Computed values

[HSE06] Co1 Ga2 (P4/mmm, tetragonal), under biaxial strain of -1% in the (110) plane: computed VBM–CBM gap = 0.00 eV
[HSE06+D3] C3 F1 N1 (P21/m, monoclinic): computed VBM–CBM gap = 6.00 eV